- MgZnVO4 (Imma, no. 74): PBEsol (remark: doubtful: the cell and its end members may not have kept one structure) mixing energy relative to Mg2VO4 and Zn2VO4 in the Fd-3m structure -6.805 meV atom⁻¹